First-principles data

Sr2SiS4(10-1) slab (P2_1, monoclinic) by r2SCAN+rVV10 => surface energy 0.43 J/m2
La5In2(51-1) slab (C2/c, monoclinic) by r²SCAN => surface energy 0.78 J/m2
Cs4SrSn3Se9(10-11) slab (R3, rhombohedral) by r2SCAN+rVV10 => surface energy 0.43 J/m2
La3Zn2Ga9(101) slab (Immm, orthorhombic) by r²SCAN => surface energy 0.80 J/m2
NbMo2O8(001) slab (C2/m, monoclinic) by r2SCAN+rVV10 => surface energy 0.27 J/m2
BaSrCuSi (R3m), (0001) surface by r²SCAN => surface energy 0.32 J/m2
Tl6SnBr8(01-15) slab (R-3, rhombohedral) by r2SCAN+rVV10 => surface energy 0.21 J/m2
Nb2FeCo3(10-10) slab (P6_3/mmc, hexagonal) by r²SCAN => surface energy 2.75 J/m2
RuTaO4(310) slab (I4_1md, tetragonal) by r²SCAN => surface energy 1.56 J/m2
LaEuMg4(311) slab (F-43m, cubic) by r2SCAN+rVV10 => surface energy 0.90 J/m2
Ba6Mg7F26(123) slab (Immm, orthorhombic), alt. termination by r²SCAN => surface energy 0.69 J/m2
Fe3Ge2 (R-3m), (0001) surface by r²SCAN => surface energy 1.40 J/m2
Sr16MnGe15O48(100) slab (Fm-3m, cubic) by r²SCAN => surface energy 1.25 J/m2
La2MgAl3(20-25) slab (R-3m, rhombohedral) by r2SCAN+rVV10 => surface energy 1.27 J/m2
Ba8La15LuO32(10-11) slab (R-3m, rhombohedral) by r²SCAN => surface energy 0.81 J/m2
ErAgSn(10-13) slab (P6_3mc, hexagonal) by r²SCAN => surface energy 1.20 J/m2